Mn2Ni3Si3 (space group No. 11), no spin by r²SCAN => ΔEf -0.25 eV atom⁻¹
ZrCoNi4 (space group No. 216) by r²SCAN => bulk elastic modulus 194 GPa
HgW6O18 (space group Pmc21) by HSE06 => magnetic moment 0.00 μB/atom
CaAg4O3 (space group No. 166) by r²SCAN (remark: the magnetic order is undecided) => maximum on-site magnetic moment 0.21 Bohr magnetons, magnetic polarization J 0.04 T, abs(P(EF)) 54 %, min(E_non-FM) − EFM 0.0 meV per magnetic atom
La2CoTiS5 (space group No. 26) by r2SCAN+rVV10 => theoretical E_gap 0.17 eV
BeMnF6 (space group No. 44) by r2SCAN+U => theoretical E_gap 3.25 eV
NiHf2O5 (space group No. 9) by r2SCAN+U => magnetic moment 0.00 μB/atom
In2Al3N5 (space group No. 5) by r²SCAN => magnetic moment 0.00 μB/atom
Ho2Ir6B (space group No. 225) by r²SCAN => volume per atom 15.2 Å³/atom
YMn2GaZr2N6 (space group Cm) by HSE06 => theoretical E_gap 2.69 eV
Y4Rh6PtGe6 (space group Im-3m) by r²SCAN => shear modulus G 85 GPa, Young's modulus E 213 GPa
WRu3 (space group Pmma) by r²SCAN => ΔEf 0.01 eV atom⁻¹
Sc3N (space group No. 164) by r²SCAN => volume per atom 18.0 Å³/atom
Ga3RhO6 (space group No. 146) by HSEsol => magnetic moment 0.00 μB/atom
Cu2MgSiSe4 (space group No. 82), light: 520, lifetime: 1, gap: HSE06, bands: semilocal by HSE06, with r2SCAN's spin-orbit correction => theoretical absorber band gap in the cell 2.12 eV
Sc2Mg3Co3 (space group No. 166) by r²SCAN => density 4.18 g/cm³, energy relative to competing phases 176 meV atom⁻¹, atomization energy per atom 3.42 eV atom⁻¹, D(EF) 0.40 per eV per atom
MnAl12 (space group Im-3) by r²SCAN => maximum on-site magnetic moment 2.09 Bohr magnetons, magnetic polarization J 0.00 T, abs(P(EF)) 0.00 %, min(E_non-FM) − EFM -97 meV per magnetic atom
Cu3FeGa2Rh2O9 (space group No. 187) by r2SCAN+U => density 6.35 g/cm³, energy relative to competing phases 52 meV atom⁻¹
AgGeF3 (space group No. 205) by r²SCAN => theoretical min. direct gap 3.95 eV
Fr4SnTe4 (space group No. 215) by r2SCAN+rVV10 => magnetic moment 0.00 μB/atom
Mn4Ga3Ge (space group No. 146) by r²SCAN => shear modulus G 38 GPa, Young's modulus E 98 GPa
Mg2Sb2O7 (space group No. 227), no spin by r²SCAN => volume per atom 11.6 Å³/atom
MoTcBr7 (space group P2/c) by r2SCAN+rVV10 => ΔEf -0.65 eV atom⁻¹
YMn2Si2C (space group No. 123) by r²SCAN => ΔEf -0.46 eV atom⁻¹
Rb3AsTeS3 (space group Pnma), start: r²SCAN by GW (G0W0@r2SCAN) => theoretical E_gap 3.81 eV
K4(CN)2S (space group Pbam) by r²SCAN => volume per atom 27.2 Å³/atom
Ca2NF (space group No. 166), (0001) face by r²SCAN => ionization potential 3.55 eV
AgSbSe (space group No. 62) by r2SCAN+rVV10 => ΔEf -0.09 eV atom⁻¹
Nb5O6 (space group No. 123) by r²SCAN => magnetic moment 0.00 μB/atom
KNiSb (space group No. 63) by r²SCAN => volume per atom 26.3 Å³/atom
GeSiS4 (space group No. 82) by r²SCAN => bulk elastic modulus 27 GPa
HgP2 (space group No. 194) by HSE06 => theoretical min. direct gap 0.51 eV, theoretical electronic band gap Eg with SOC included 0.34 eV